SevenNet-0 (machine-learned potential) gives orthorhombic BeHg<sub>3</sub>Te<sub>2</sub>S<sub>2</sub> in Cmm2 (remark: doubtful: the cell and its end members may not have kept one structure) an alloy formation enthalpy from the P-43m parent compounds BeHg<sub>3</sub>Te<sub>4</sub> and BeHg<sub>3</sub>S<sub>4</sub> of 16.22 meV atom⁻¹.